Computed values

At the MACE-MPA-0 (machine-learned potential) level, SnP2 in Pa-3 shows a ν_VRH of 0.241, a longitudinal acoustic velocity (polycrystalline average) of 4.745 km/s, a polycrystalline transverse sound velocity of 2.773 km/s and a Debye temperature (elastic) of 329.5 K.

According to MACE-MPA-0 (machine-learned potential), the In(Hf) defect in ordered Hf0.5Ti0.5Te2 in P2/m (substituted fraction x = 1/4) (remark: doubtful: it includes the strain energy of another functional's geometry) has a substitution energy of 2.50 eV.

According to DFT (LDA), the neutral Ta(Hf) defect in HfTaVC2 in R3m (35 atoms per supercell) has a density of states within about 0.4 eV of the Fermi energy of 0.398 states/eV per atom.

According to hybrid DFT (HSE06), a neutral Pt vacancy in PtCu6 in R-3 (28-atom cell) has a density of states within about 0.4 eV of the Fermi energy of 0.249 states/eV per atom.